Calculated properties

r2SCAN on HSE06 geometries predicts that Mg on Si's site next to interstitial H in alpha-quartz SiO2 [P3221] (charge 0, spin 1/2, about C1 symmetry, nucleus: Si with 4 O at 1.61 to 1.62 Å, 3.81 Å from the atom with the most spin) (remark: the isotropic part lacks core polarization) has a ²⁹Si a_iso of 20.4 MHz and a b(²⁹Si) (A∥ = a + 2b) of -0.91 MHz.